Computed values

Compound	System	Theory	Remark	Result
CH<sub>3</sub>C adlayer on Si-terminated C54-TiSi<sub>2</sub>(111)	surface cell area 1.36 nm²	rev-vdW-DF2	not checked against measurements; the surface itself rearranges; lies above a mixture of thinner and denser layers in rev-vdW-DF2	mean formation energy per adsorbate (5.9 per nm², against CH4(g) and H2(g)) 1.94 eV
adlayer of TaCp on Si-terminated TaSi2(10-12)	surface cell area 2.04 nm²	rev-vdW-DF2	not checked against measurements; the surface itself rearranges	mean formation energy per adsorbate (2.0 per nm², against Ta(s), CH4(g) and H2(g)) 3.73 eV; mean formation energy per adsorbate (2.5 per nm², against Ta(s), CH4(g) and H2(g)) 3.80 eV; mean formation energy per adsorbate (2.9 per nm², against Ta(s), CH4(g) and H2(g)) 3.95 eV; mean formation energy per adsorbate (3.4 per nm², against Ta(s), CH4(g) and H2(g)) 4.15 eV